Experimentally, EuS (Fm-3m) has a zone-centre TO phonon of 178 cm⁻¹ (300 K). Calculations on rocksalt europium(II) sulfide with r2SCAN+D3 yield a ν$_{TO}$(Γ) of 205 1/cm.
Measurements on LiCl (Fm-3m) find a zone-centre TO phonon of 191 cm⁻¹ (infrared reflectivity oscillator fit). With revPBE, we obtain for rocksalt lithium chloride a ν$_{TO}$(Γ) of 137 1/cm.